Ba4SiGe3N8 (P-4) was studied in PBEsol+D3(BJ) (remark: doubtful: it includes the strain energy of another functional's geometry), where its E_mix (ref. BaSiN₂ and BaGeN₂, both I4̄2d) equals 9.875 meV/atom.